DFT results

| formula | space group | system | method | result |
|---|---|---|---|---|
| Li21Al2Ga12 | P1 | middle pair | PET-MAD-S 1.6 (machine-learned potential) | binding energy E_b of the defect pair (negative for attraction) -0.003 eV |
| beta-germanium(IV) nitride(0001) slab | P6_3/m | 4.7 Å film | HSE06@PBE | ionization potential (IP) 6.9 eV |